DFT results

crystal; space group; case; functional; result
diamond (carbon); -; substitutional B impurity paired with a substitutional Al impurity (BC–AlC), charge -1, spin 1/2, about C3v symmetry, nucleus: C with 3 C at 1.50 to 1.51 Å and 1 Al at 1.78 Å, 2.98 Å from the atom with the most spin, mean of 3 alike; DD-PBE0 on HSE06 geometries; "isotropic HFCC for ¹³C 9.27 MHz; axial component b of the carbon-13 hyperfine tensor (A∥ = a + 2b) 3.14 MHz; Voronoi spin population of the atom 0.022 electrons"
4H-SiC; P63mc; Mg on Si's site next to Si on C's site, 4H polytype, charge -1, spin 1/2, on the quasi-cubic site of C and the quasi-cubic site of Si, about C3v symmetry, nucleus: C with 3 Si at 1.81 to 1.84 Å and 1 Mg at 2.03 Å, 3.17 Å from the atom with the most spin, mean of 3 alike; DFT-HSE06; "isotropic HFCC for ¹³C 24.7 MHz; axial component b of the carbon-13 hyperfine tensor (A∥ = a + 2b) 6.16 MHz; Voronoi spin population of the atom 0.063 electrons; s-projected spin magnetization within the atom's PAW sphere 0.004 electrons; p-projected spin magnetization within the atom's PAW sphere 0.033 electrons"